Simulation summary

Task: estimate the r2SCAN result for the (1 0 0) face of ordered PbZr₀.₇₅Ti₀.₂₅O₃ (I4mm, tetragonal) (top layer half a plane of Pb₄O₄, then Zr₃TiO₈, from the bulk band edges).
Answer: conduction band minimum below the vacuum level 2.92 eV

Task: estimate the r2SCAN result for the (111) surface of Co2GaAl (Fm-3m) (ending in half a plane of Co over Ga).
Answer: work function 4.52 eV

Task: estimate the r2SCAN with HSE06 band edges result for an Er-on-Na antisite defect in ErNaS₂ (R3̄m, rhombohedral) (in the growth that favours it most) (remark: further charges may be stable).
Answer: formation energy with the Fermi level at midgap -1.98 eV

Q: What does r2SCAN give for the (0001) face of O₁₅Sr₅Ta₄ (P3̄c1, trigonal) (top layer Sr, then 3 O, from the bulk band edges)?
A: The conduction band minimum below the vacuum level is 1.54 eV.

Task: estimate the r2SCAN with HSE06 band edges result for a Si-on-Be antisite defect in BeMgP₄Si₂ (I4̄, tetragonal) (remark: further charges may be stable).
Answer: transition level ε(+2/+1) measured from the VBM 1.37 eV, transition level ε(+2/+1) measured down from the CBM 0.61 eV, transition level ε(+1/0) measured from the VBM 1.84 eV and transition level ε(+1/0) measured down from the CBM 0.14 eV

Task: estimate the r2SCAN result for IrO3 (R-3c).
Answer: volume 10.6 Å³ per atom

Task: estimate the r2SCAN result for the (101̄1) face of CPdTi₂ (P6₃/mmc, hexagonal) (top layer Ti, then C).
Answer: work function 3.51 eV

Task: estimate the r2SCAN result for the (101̄1) face of Ir₃Se₈ (R3̄, rhombohedral) (top layer half a plane of Se, then Ir).
Answer: work function 5.21 eV

Q: What does r2SCAN with HSE06 band edges give for Mg on Cd's site in MgCdSi2P4 (I-4) (in the growth that favours it most)?
A: The formation energy with the Fermi level at midgap is -0.04 eV.

Task: estimate the HSE06 result for the (1 0 0) face of Cl₄O₂PuRb₂ (C2/m, monoclinic) (top layer Rb, then O, from the bulk band edges).
Answer: VBM depth below vacuum 7.19 eV

Task: estimate the r2SCAN result for the (0 0 1) face of dicopper antimonide (P4/nmm, tetragonal) (top layer Sb, then Cu).
Answer: E_surf 0.49 J/m²

Task: estimate the r2SCAN result for a neutral Bi monovacancy in Bi₃Sc₅ (Pnma, orthorhombic) (site 4c at 0.47 0.25 0.1, Bi-rich).
Answer: unrelaxed defect formation energy 3.48 eV and total moment difference (final − initial) 4.3 Bohr magnetons

Task: estimate the r2SCAN result for the (10-10) surface of La6NiGa2 (P-62m) (ending in half a plane of La2Ni over La).
Answer: E_surf 0.88 J/m²

Q: What does r2SCAN+rVV10 give for a small electron polaron in bismuth telluride (C2/m, monoclinic) (remark: no self-trapped carrier was found)?
A: The polaron binding energy is 0.00 eV.

Q: What does r2SCAN give for scandium(III) sulfide (Fddd, orthorhombic)?
A: The E_form is -2.20 eV/atom.
Experiment gives it a formation enthalpy of -1171.5 kJ/mol (298 K).

Task: estimate the r2SCAN with HSE06 band edges result for a Li-for-Mg substitution in ordered Mg₀.₂₅Zn₀.₇₅Se (P4̄3m, cubic) (remark: further charges may be stable).
Answer: E_ZPL (electron capture, initial charge 0) 2.20 eV, relaxation energy for electron capture in charge state 0 0.44 eV, avg. phonon energy (e⁻ capture at q = 0) 25 meV, lower bound on the Huang–Rhys factor S for electron capture in charge state 0 17.4, classical activation energy for non-radiative electron capture by a centre of charge 0 1.76 eV and free-to-bound emission peak (radiative electron capture, initial q = 0) 1.76 eV

Q: What does r2SCAN+U give for the (011̄2) face of barium manganese carbonate (R3̄, rhombohedral) (top layer O, then C, O, O and BaMn)?
A: The E_surf is 0.52 J/m².

Q: What does r2SCAN with HSE06 band edges give for a Co-for-Ga substitution in Al₂GaP₃ (Cc, monoclinic) (in the growth that favours it most) (remark: further charges may be stable)?
A: The formation energy (charge +2, Fermi level at VBM) is 1.78 eV, the formation energy (charge +1, Fermi level at VBM) is 1.58 eV, the formation energy (charge 0, Fermi level at VBM) is 2.19 eV, the formation energy (charge -1, Fermi level at VBM) is 2.73 eV and the formation energy (charge -2, Fermi level at VBM) is 5.15 eV.

Task: estimate the HSE06 result for F on O's site in Ba4O3 (P-43m).
Answer: transition level ε(+1/0) measured from the VBM 0.44 eV and transition level ε(+1/0) measured down from the CBM 0.02 eV

Task: estimate the r2SCAN result for the (0001) face of Si₇Ti₁₀ (P3̄1m, trigonal) (top layer half a plane of Ti₂Si, then 3 Si).
Answer: outward relaxation of surface Ti atoms relative to the slab center -0.09 Å and outward relaxation of surface Si atoms relative to the slab center 0.38 Å

Q: What does r2SCAN with HSE06 band edges give for an As-for-Si substitution in 21R-silicon carbide (site 3a at 0 0 0.62, in the growth that favours it most)?
A: The formation energy with the Fermi level at midgap is 1.49 eV.

Task: estimate the r2SCAN result for a pair made of a Ge substitutional and a N substitutional in carbon (Fd3̄m, cubic).
Answer: transition level ε(+1/0) measured from the VBM 2.94 eV and transition level ε(0/-1) measured from the VBM 3.83 eV

Task: estimate the r2SCAN result for O₇PbZr₃ (P2₁/m, monoclinic).
Answer: E above hull 58 meV per atom, E_coh per atom 6.85 eV/atom, calculated density 6.03 g cm⁻³ and DFT+SOC formation energy -3.204 eV/atom

Q: What does r2SCAN give for the (0 0 1) face of Cu₂Y (Imma, orthorhombic) (top layer Y, then 2 Cu)?
A: The work function is 2.84 eV.